ordered Hf0.5Zr0.5O2 [Pc, #7], oxygen divacancy, alloy with ordered site occupancies, energetically preferred defect structure taken separately for each charge by HSE (remark: the pair may not be bound; not checked against measurements) → rate of change of the formation energy with equibiaxial tensile strain in (001), charge +4, Fermi level at the top of the valence band 44 meV/%, formation energy change per unit tensile strain under [100] uniaxial stress, q = +4, E_F at the valence band maximum 19 meV/%
α-quartz silicon(IV) oxide, iridium at an interstitial site, ground-state configuration in each charge state by HSE (remark: the supercell may bias an open shell's anisotropy; not checked against measurements) → rate of change of the formation energy with equibiaxial tensile strain in (001), charge +1, Fermi level at the top of the valence band -83 meV/%, lowest slope of formation energy vs. tensile strain among defect orientations, uniaxial stress along [100], charge +1, Fermi level at the valence band maximum -48 meV/%, maximum strain derivative of the defect formation energy over orientations, uniaxial tension along [100], charge state +1, Fermi level at the VBM -24 meV/%
baddeleyite-type hafnium(IV) oxide, pair made of a missing hafnium atom and a silicon atom occupying a hafnium lattice site, ground-state configuration in each charge state by DD-r²SCAN (remark: the supercell may bias an open shell's anisotropy; not checked against measurements) → rate of change of the formation energy with equibiaxial tensile strain in (001), charge -3, Fermi level at the top of the valence band -136 meV/%, formation energy change per unit tensile strain under [100] uniaxial stress, q = -3, E_F at the valence band maximum -168 meV/%
β-Ga2O3 [C2/m], Fe on Ga's site, in its lowest form at each charge by HSE (remark: the supercell may bias an open shell's anisotropy; not checked against measurements) → rate of change of the formation energy with equibiaxial tensile strain in (001), charge -1, Fermi level at the top of the valence band -95 meV/%, formation energy change per unit tensile strain under [100] uniaxial stress, q = -1, E_F at the valence band maximum -14 meV/%
magnesium monoxide (MgO) [Fm-3m, #225], technetium atom occupying a magnesium lattice site, ground-state configuration in each charge state by r²SCAN (remark: the supercell may bias an open shell's anisotropy; not checked against measurements) → biaxial strain coefficient of the defect formation energy ((001) plane, tensile positive), lowest value over all orientations, charge state 0 -56 meV/%, (dE_f/dε_∥)_max over orientations, (001) biaxial strain, tension positive, q = 0 -24 meV/%, minimum ∂E_form/∂ε over orientations, uniaxial tension along [110] with lateral relaxation, charge state 0 -27 meV/%, dE_f/dε for uniaxial stress ∥ [110] (ε > 0 in tension, q = 0, max. over orientations) -12 meV/%
monoclinic zirconium(IV) oxide, chlorine atom occupying an oxygen lattice site, ground-state configuration in each charge state by HSE (remark: the supercell may bias an open shell's anisotropy; not checked against measurements) → biaxial strain coefficient of the formation energy, (001) plane, tensile strain positive, charge state q = 0 -236 meV/%, slope of defect formation energy vs. axial tensile strain, uniaxial stress in the [100] direction, q = 0 -23 meV/%
α-aluminum(III) oxide [R-3c, #167], lithium atom occupying an aluminum lattice site, ground-state configuration in each charge state by DD-r²SCAN (remark: the supercell may bias an open shell's anisotropy; not checked against measurements) → rate of change of the formation energy with equibiaxial tensile strain in (001), charge -1, Fermi level at the top of the valence band -195 meV/%, lowest slope of formation energy vs. tensile strain among defect orientations, uniaxial stress along [100], charge -1, Fermi level at the valence band maximum -71 meV/%, maximum strain derivative of the defect formation energy over orientations, uniaxial tension along [100], charge state -1, Fermi level at the VBM -67 meV/%
sinoite (disilicon dinitride oxide), zinc atom occupying a silicon lattice site, ground-state configuration in each charge state by r²SCAN (remark: the supercell may bias an open shell's anisotropy; not checked against measurements) → biaxial strain coefficient of the formation energy, (001) plane, tensile strain positive, charge state q = 0 -97 meV/%, slope of defect formation energy vs. axial tensile strain, uniaxial stress in the [100] direction, q = 0 -67 meV/%
bixbyite In2O3 [Ia-3], Al on In's site next to N on O's site, in its lowest form at each charge by HSE (remark: the supercell may bias an open shell's anisotropy; not checked against measurements) → lowest (most negative or least positive) strain derivative of the formation energy among defect orientations, (001) biaxial tension, charge state +2, Fermi level at the valence band maximum -42 meV/%, upper bound over defect orientations of the formation energy change per unit tensile biaxial strain in the (001) plane, charge +2, Fermi level at VBM 130 meV/%, lowest slope of formation energy vs. tensile strain among defect orientations, uniaxial stress along [110], charge +2, Fermi level at the valence band maximum -60 meV/%, maximum strain derivative of the defect formation energy over orientations, uniaxial tension along [110], charge state +2, Fermi level at the VBM 67 meV/%
cubic Y2O3 [Ia-3], interstitial O next to interstitial O, in its lowest form at each charge by DD-r²SCAN (remark: the pair may not be bound; the supercell may bias an open shell's anisotropy; not checked against measurements) → lowest (most negative or least positive) strain derivative of the formation energy among defect orientations, (001) biaxial tension, charge state +2, Fermi level at the valence band maximum -215 meV/%, upper bound over defect orientations of the formation energy change per unit tensile biaxial strain in the (001) plane, charge +2, Fermi level at VBM -155 meV/%, lowest slope of formation energy vs. tensile strain among defect orientations, uniaxial stress along [110], charge +2, Fermi level at the valence band maximum -152 meV/%, maximum strain derivative of the defect formation energy over orientations, uniaxial tension along [110], charge state +2, Fermi level at the VBM -20 meV/%
InGaZnO4 [P2/m], Rh on Ga's site, with its cations ordered, in its lowest form at each charge by HSE (remark: the supercell may bias an open shell's anisotropy; not checked against measurements) → biaxial strain coefficient of the formation energy, (001) plane, tensile strain positive, charge state q = 0 -86 meV/%, slope of defect formation energy vs. axial tensile strain, uniaxial stress in the [100] direction, q = 0 -22 meV/%
cubic scandium sesquioxide [Ia-3, #206], scandium–oxygen divacancy, ground-state configuration in each charge state by HSE (remark: the supercell may bias an open shell's anisotropy; not checked against measurements) → lowest (most negative or least positive) strain derivative of the formation energy among defect orientations, (001) biaxial tension, charge state -2, Fermi level at the valence band maximum -105 meV/%, upper bound over defect orientations of the formation energy change per unit tensile biaxial strain in the (001) plane, charge -2, Fermi level at VBM -67 meV/%, lowest slope of formation energy vs. tensile strain among defect orientations, uniaxial stress along [110], charge -2, Fermi level at the valence band maximum -63 meV/%, maximum strain derivative of the defect formation energy over orientations, uniaxial tension along [110], charge state -2, Fermi level at the VBM 2 meV/%